DFT results

Task: estimate the rev-vdW-DF2 result for Mn adsorbed on free-standing single-layer 2H-WS2 (remark: its spin or shape changed in this method; not checked against measurements).
Answer: formation energy when neutral (from α-Mn) 3.37 eV

Task: estimate the rev-vdW-DF2 result for Fe on W's site beside O on Se's site in free-standing monolayer 2H-WSe2 (remark: not checked against measurements).
Answer: formation energy when neutral (from bcc Fe, O2 gas, bcc W and solid Se) 0.51 eV

Task: estimate the rev-vdW-DF2 result for the cross-layer V_Te–C_Te complex in freestanding single-layer 2H-MoTe2 (remark: a lower bound, as the guest's own compounds aren't counted; not checked against measurements).
Answer: formation energy when neutral (Mo-rich, with C from graphite) 2.91 eV and formation energy when neutral (Te-rich, with C from graphite) 3.44 eV

Q: What does rev-vdW-DF2 give for Ca_Mo defect in a free-standing 2H-MoS2 monolayer (remark: a lower bound, as the guest's own compounds aren't counted; not checked against measurements)?
A: The formation energy when neutral (Mo-rich, with Ca from fcc Ca) is 3.00 eV and the formation energy when neutral (S-rich, with Ca from fcc Ca) is 0.32 eV.